Computed values

1. Al2Fe3Ge(10-10) surface (P6_3/mmc, no. 194), 12.6 Å film: r2SCAN ⟨dNN⟩ 2.468 Å, extent of the slab's atomic coordinates along the surface normal 11.39 Å, shortest interatomic distance d_min 2.254 Å
2. L10 IrTa(110) surface, 4.0 Å film: r2SCAN ⟨dNN⟩ 2.693 Å, extent of the slab's atomic coordinates along the surface normal 1.958 Å, shortest interatomic distance d_min 2.693 Å
3. Cu3Si2(10-11) surface (R-3m, no. 166), 6.9 Å film: r2SCAN ⟨dNN⟩ 2.400 Å, extent of the slab's atomic coordinates along the surface normal 6.341 Å, shortest interatomic distance d_min 2.374 Å
4. LiAlSe2 (Pna21), (010) surface, 12.4 Å film: HSE06 ⟨dNN⟩ 2.386 Å, extent of the slab's atomic coordinates along the surface normal 10.96 Å, shortest interatomic distance d_min 2.239 Å
5. WC-type hafnium monosulfide(11-20) surface (P-6m2, no. 187), 8.4 Å film: r2SCAN ⟨dNN⟩ 2.557 Å, extent of the slab's atomic coordinates along the surface normal 7.068 Å, shortest interatomic distance d_min 2.521 Å
6. PdRhSc2(110) surface (P4/mmm, no. 123), 11.3 Å film: r2SCAN ⟨dNN⟩ 2.731 Å, extent of the slab's atomic coordinates along the surface normal 9.230 Å, shortest interatomic distance d_min 2.603 Å
7. Co4Ni (I4/m), (110) surface, 7.7 Å film: PBEsol ⟨dNN⟩ 2.360 Å, extent of the slab's atomic coordinates along the surface normal 6.727 Å, shortest interatomic distance d_min 2.306 Å
8. ordered Hg0.25Zn0.75Te(010) surface (Cm, no. 8), 10.9 Å film: HSE06 ⟨dNN⟩ 2.645 Å, extent of the slab's atomic coordinates along the surface normal 9.491 Å, shortest interatomic distance d_min 2.591 Å
9. BaHfP2 (R-3m), (11-20) surface, 9.7 Å film: r2SCAN ⟨dNN⟩ 2.722 Å, extent of the slab's atomic coordinates along the surface normal 8.647 Å, shortest interatomic distance d_min 2.480 Å
10. TiVW(100) surface (P4/nmm, no. 129), 7.7 Å film: r2SCAN ⟨dNN⟩ 2.565 Å, extent of the slab's atomic coordinates along the surface normal 6.224 Å, shortest interatomic distance d_min 2.482 Å
11. CoFe5Mn2(100) surface (I4mm, no. 107), 7.9 Å film: PBEsol ⟨dNN⟩ 2.376 Å, extent of the slab's atomic coordinates along the surface normal 5.944 Å, shortest interatomic distance d_min 2.337 Å
12. Br3ClGeRb2(100) surface (Immm, no. 71), 7.8 Å film: HSE06 ⟨dNN⟩ 2.908 Å, extent of the slab's atomic coordinates along the surface normal 5.322 Å, shortest interatomic distance d_min 2.493 Å
13. Sr2PtZn (Amm2), (010) surface, 8.9 Å film: r2SCAN ⟨dNN⟩ 2.796 Å, extent of the slab's atomic coordinates along the surface normal 6.959 Å, shortest interatomic distance d_min 2.516 Å
14. Au2In7Sr3(100) surface (C2/m, no. 12), 10.0 Å film: r2SCAN ⟨dNN⟩ 2.972 Å, extent of the slab's atomic coordinates along the surface normal 8.424 Å, shortest interatomic distance d_min 2.690 Å
15. MoTa2(100) surface (C2/m, no. 12), 4.0 Å film: r2SCAN ⟨dNN⟩ 2.527 Å, extent of the slab's atomic coordinates along the surface normal 2.463 Å, shortest interatomic distance d_min 2.318 Å
16. Ca2Rh2Sb (C2/c), (010) surface, 11.3 Å film: r2SCAN ⟨dNN⟩ 2.746 Å, extent of the slab's atomic coordinates along the surface normal 9.994 Å, shortest interatomic distance d_min 2.541 Å